An added B atom (bonded to 1 O at 1.33 Å and 2 Si at 2.04 to 2.05 Å; 1.1 Å into the Si from the interface) at a Si dangling bond (backed by two Si and one O) with B in place of the Si (charge 0; 1.1 Å into the Si from the interface) in a stack of HfO2 on Si(001) was studied in r²SCAN ΔSCF on HSE06 geometries (remark: atoms' shifts narrowly missed their lab check; one small model of the interface), where its core-level B 1s binding energy (from the valence band maximum of Si, calibrated to one measured line) equals 189.55 eV. A B atom (in B2H5; bonded to 3 H and B, and to 3 Co of the surface) of the adsorbed product of the step B2H6 → H* + B2H5* (B2H6 dissociates at its B-H bond) on pristine cobalt (0001) substrate (surface concentration Γ = 1.19 nm⁻²) was studied in r²SCAN ΔSCF on r²SCAN+rVV10 geometries (remark: its lab check passed, but had no case like this; the product may have lower forms), where its core-level B 1s binding energy (from the Fermi level, calibrated to one measured line) equals 189.49 eV. Within r²SCAN ΔSCF on r²SCAN+rVV10 geometries, a B atom (in B2H6; bonded to 4 H, and to Cu of the surface) of reacted B2H6 (rearranged) on Cu₂O(111) (clean surface) (surface concentration Γ = 0.81 nm⁻²) (remark: its lab check passed, but had no case like this; another termination may be more stable; the surface is metastable, as it has a lower form; includes a rearrangement of the slab; other products may be lower) is found to have a core-level B 1s binding energy (from the vacuum level of the adsorbate-free surface, calibrated to one measured line) of 193.70 eV. A B atom (bonded to 3 Cl, and to O of the surface) of intact adsorbed BCl3 on hydroxylated monoclinic HfO2(001), with 7.6 bridging OH per nm² (coverage 0.95 per nm²) was studied in PBEsol ΔSCF on r²SCAN+rVV10 geometries (remark: its lab check passed, but had no case like this), where its core-level B 1s binding energy (from the vacuum level of the adsorbate-free surface, calibrated to one measured line) equals 197.98 eV. A B atom (in B2H6; bonded to 3 H, and to O of the surface) of reacted B2H6 (rearranged) on wurtzite ZnO(10-10) face after fluorination to 11.9 F atoms per nm² (surface concentration Γ = 0.75 nm⁻²) was studied in HSE06 ΔSCF on r²SCAN+rVV10 geometries (remark: its lab check passed, but had no case like this; the surface is metastable, as it has a lower form; other products may be lower), where its core-level B 1s binding energy (from the vacuum level of the adsorbate-free surface, calibrated to one measured line) equals 196.66 eV. Within HSE06 ΔSCF, an added B atom (bonded to 3 N at 1.46 to 1.50 Å; 6.6 Å into the amorphous Si3N4 from the interface) at a Si dangling bond (backed by three N) with B in place of the Si (charge 0; 6.6 Å into the amorphous Si3N4 from the interface) in a stack of SiO2 on Si3N4 (remark: atoms' shifts narrowly missed their lab check; one small model of the interface) is found to have a core-level B 1s binding energy (from the valence band maximum of amorphous Si3N4, calibrated to one measured line) of 189.67 eV. Within PBEsol ΔSCF on r²SCAN+rVV10 geometries, a B atom (in B2H5; bonded to 4 H and B) of the adsorbed product of the step B2H6 → H* + B2H5* (B2H6 dissociates at its B-H bond) on bare Cu(111) (coverage 1.14 per nm²) (remark: its lab check passed, but had no case like this; the product may have lower forms) is found to have a core-level B 1s binding energy (from the Fermi level, calibrated to one measured line) of 188.97 eV.